compound  space group  method  remark  result
Ba3Ga3N5  C2/c  r2SCAN+rVV10  -  computed band gap 1.91 eV
CuNaO  I4/mmm, #139  HSE06  -  computed minimum vertical gap between the valence and conduction bands 2.75 eV; ρ_calc 3.71 g/cm^3; decomposition energy ΔE_d (compound minus competing phases) -80 meV/atom
TiSr₂Na₄As₄  Cc, #9  r2SCAN with the gap of HSE06, with independent particles  -  max. principal optical refractive index extrapolated to zero photon energy 2.65; WDD single-effective-oscillator energy E_o 3.8 eV
Ti₂CN  R-3m, #166  r2SCAN, from the optical spectrum  -  Drude plasma energy ħω_p 6.35 eV
γ-Nb₄N₃  -  Meep, on r2SCAN  -  wire-grid polarizer extinction ratio at 248 nm 28.4 dB; wire grid polarizer transmission (248 nm) 45 %
PdNi₄Hf  F-43m, #216  r2SCAN  -  ρ_calc 11.43 g/cm^3; decomposition energy ΔE_d (compound minus competing phases) -14 meV/atom; cohesive energy (E_coh) 5.28 eV atom⁻¹; total DOS at the Fermi energy 0.79 per eV per atom
Sr₇SnB₆O₁₈  R-3, #148  r2SCAN  -  r2SCAN high-frequency relative permittivity 2.97
Zn3AlRhO6  R3m  Boltzmann equation in r2SCAN  -  lattice thermal conductivity anisotropy ratio κ_max/κ_min at 300 K (BTE, r2SCAN) 3.28; smallest eigenvalue of the κ_L tensor at 300 K (r2SCAN-BTE) 14.11 W/(m K); mode-averaged phonon linewidth normalized by frequency at 300 K with the r2SCAN meta-GGA 0.7 %; directionally averaged lattice thermal conductivity κ_L at 300 K from the r2SCAN phonon BTE 35.53 W/(m K)
ZnCu₂SiSeS₃  Cm, #8  a fit to the RPA's screening (on r2SCAN's bands)  -  range-separation parameter μ 1.30 Å⁻¹
matlockite-type SrBrF  -  r2SCAN  -  shear modulus of elasticity 23 GPa; modulus of elasticity 58 GPa
VAl₂O₅  Cmcm, #63  Boltzmann equation in r2SCAN+U  -  mean relative phonon linewidth at 300 K (r2SCAN+U) 8.4 %
AgGeON  Pmc2₁, #26  HSE06  -  lattice thermal conductivity along the most conductive direction at 300 K from the Boltzmann transport equation with HSE06 21.00 W/(m K); HSE06 gain in phonon thermal conductivity at 300 K on removing isotope scattering 2.1 %
Hf₃LaN₄  R-3m, #166  r2SCAN, Reuss's bound at 300 K  -  r2SCAN-calculated K_Reuss at 300 K 213.2 GPa
PbLiP₃O₉  P-1, #2  the Bethe-Salpeter equation for an X-ray absorption spectrum (on r2SCAN's bands)  at one of O's 9 sites  σ_abs at the first O K-edge XAS peak (BSE) 2.57 Mb
MoCrO₄  Cmmm, #65  r2SCAN  -  magnetic moment 0.00 Bohr magnetons per atom
stannite SnZnAg₂Te₄  -  r2SCAN  -  ρ_calc 5.87 g/cm^3; cohesive energy (E_coh) 2.70 eV atom⁻¹; total DOS at the Fermi energy 0.009 per eV per atom